Simulation summary

With r²SCAN, we obtain for one impact of a neutral 75 eV Ar atom on bare Si(100), with buckled dimers (p(2×2)) (incident along the normal, on a line that passes 1.79 Å from Si at the top and 0.84 Å from Si 1.4 Å below the top, slab at 0 K, at the moment of the greatest force on the projectile) (remark: not checked against measurements; one trajectory, not a mean) a potential energy relative to the slab at rest and the projectile at infinity of 21.35 eV. With r²SCAN, we obtain for one impact of a neutral 25 eV Ne atom on freestanding 1LG (incident along the normal, aimed at a point 0.1 Å from the highest C atom, on a line that passes 0.10 Å from C at the top and 1.36 Å from C at the top, slab at 0 K, at the moment of the greatest force on the projectile) (remark: not checked against measurements; one trajectory, not a mean) a potential energy relative to the slab at rest and the projectile at infinity of 15.35 eV. Calculations on one impact of a neutral 5 eV F atom on clean Mo(110) (impacting along the normal, in-plane distances 0.87 Å from the uppermost Mo and 0.84 Å from an Mo 2.1 Å below the top, at 0 K, when the force on the projectile peaks) with PBEsol on r²SCAN geometries (remark: not checked against measurements; one trajectory, not a mean) yield a potential energy relative to the slab at rest and the projectile at infinity of 1.14 eV. Calculations on one impact of a neutral 25 eV Ne atom on rearranged form of bare β-Si3N4(0001) (incident along the normal, on a line that passes 1.78 Å from N 0.8 Å below the top and 0.46 Å from Si 1.9 Å below the top, slab at 0 K, at the moment of the greatest force on the projectile) with RPBE on r²SCAN geometries (remark: not checked against measurements; one trajectory, not a mean) yield a potential energy relative to the slab at rest and the projectile at infinity of 16.16 eV. With RPBE on r²SCAN geometries, we obtain for one impact of a neutral 25 eV Ar atom on hydroxylated monoclinic HfO2(-111), with 2.3 terminal OH and 2.3 bridging OH per nm², after adding 3.1 HF per nm² (incidence along the surface normal, lateral distance 0.31 Å to the Hf atom 2.1 Å below the top and 1.68 Å to the O atom 1.6 Å below the top, slab temperature 0 K, at peak projectile force) (remark: not checked against measurements; one trajectory, not a mean) a potential energy relative to the slab at rest and the projectile at infinity of 21.61 eV. With RPBE on r²SCAN geometries, we obtain for one impact of a neutral 5 eV O atom on a-SiO2 with 1.4 free OH/nm² (incidence along the surface normal, lateral distance 0.34 Å to the O atom 0.6 Å below the top and 1.46 Å to the Si atom 1.2 Å below the top, slab temperature 0 K, at peak projectile force) (remark: not checked against measurements; one trajectory, not a mean; a learned potential made the glass) a potential energy relative to the slab at rest and the projectile at infinity of 2.01 eV. With r²SCAN, we obtain for one impact of a neutral 25 eV Ar atom on ZrO2(-111) (monoclinic, clean surface) (incidence along the surface normal, lateral distance 0.79 Å to the O atom 1.2 Å below the top and 1.61 Å to the Zr atom 1.2 Å below the top, slab temperature 0 K, at peak projectile force) (remark: not checked against measurements; one trajectory, not a mean) a potential energy relative to the slab at rest and the projectile at infinity of 12.02 eV.